{"formula": "cubic HfRu(110)/tetragonal Ba2ZrO4(001) junction", "xc": "r2SCAN+rVV10", "shortest interatomic distance across the interface [Å]": 2.12, "dipole potential step across the interface [eV]": 3.85}
{"formula": "Pnma SrTa2O6(100) on R3c BiAlO3(11-20)", "xc": "r2SCAN+rVV10 with HSE06 band edges", "VBM of SrTa2O6 relative to BiAlO3 [eV]": -0.714, "CBM of SrTa2O6 relative to BiAlO3 [eV]": 0.409}
{"formula": "cubic scandium monoselenide (100)/orthorhombic zinc orthostannate (001) [spinel (100)] junction", "xc": "r2SCAN+rVV10", "shortest interatomic distance across the interface [Å]": 1.88, "dipole potential step across the interface [eV]": -0.710}
{"formula": "orthorhombic potassium peroxide (110)/tetragonal tin dioxide (110) junction, lattice match 4", "xc": "r2SCAN+rVV10", "work of separation (WoS) [J/m^2]": 1.57, "shortest interatomic distance across the interface [Å]": 2.13, "dipole potential step across the interface [eV]": -3.89}
{"formula": "MnCo3Ge2", "sg": "P-3m1", "xc": "DFT (r2SCAN)", "misfit strain for the best simple lattice match to InP(001) [%]": 3.8}
{"formula": "fcc platinum(100)/orthorhombic InGaN2(110) [wurtzite (10-10)] junction, lattice match 4", "xc": "r2SCAN+rVV10", "remark": "this method failed a lab check: work of separation", "work of separation (WoS) [J/m^2]": 2.88}
{"formula": "trigonal BaMg2As2(0001)/cubic zinc sulfide (110) junction", "xc": "r2SCAN+rVV10", "work of separation (WoS) [J/m^2]": 0.817, "shortest interatomic distance across the interface [Å]": 2.41, "dipole potential step across the interface [eV]": -1.53}
{"formula": "P21/c MoO2(010) on P-3m1 AgScSe2(10-12)", "xc": "r2SCAN+rVV10", "shortest interatomic distance across the interface [Å]": 1.99, "dipole potential step across the interface [eV]": 0.876}
{"formula": "CH on In2Se3-tet", "xc": "r2SCAN+rVV10", "interlayer adhesion energy [meV/Å²]": 12.0, "interlayer distance [Å]": 2.78, "interlayer dipole step [eV]": -0.0562}
{"formula": "orthorhombic chromium sulfide bromide (001)/tetragonal manganese(II) fluoride (100) junction", "xc": "r2SCAN+rVV10", "work of separation (WoS) [J/m^2]": 0.164, "shortest interatomic distance across the interface [Å]": 3.11, "dipole potential step across the interface [eV]": -0.183}
{"formula": "InP0.9375Sb0.0625/CdS on InP0.9375Sb0.0625(110)", "xc": "HSE06+SOC", "remark": "this method failed a lab check: barrier for electrons", "CBM of CdS relative to InP0.9375Sb0.0625 [eV]": -0.134}
{"formula": "film of CaFe2O4-type strontium yttrium oxide (001) on cubic gallium arsenide (110)", "xc": "r2SCAN+rVV10 with HSE06 band edges", "VBM of SrY2O4 relative to GaAs [eV]": -3.06, "CBM of SrY2O4 relative to GaAs [eV]": 0.933}